Calculated properties

Q: What does TPSS give for 4H-CSi (remark: doubtful: it includes the strain energy of another functional's geometry)?
A: The energy relative to the R3m structure is -0.76 meV/atom.

Q: What does SevenNet-l3i5 (machine-learned potential) give for O3SrTi in Amm2?
A: The energy relative to the R3m structure is 0.03 meV/atom.

Task: estimate the GGA-PBEsol result for tetragonal BaO3Ti in P4mm.
Answer: energy relative to the R3m structure 1.31 meV/atom

Task: estimate the PBE+D3 result for MgZnO2 in P3m1.
Answer: energy relative to the R3m structure -14.26 meV/atom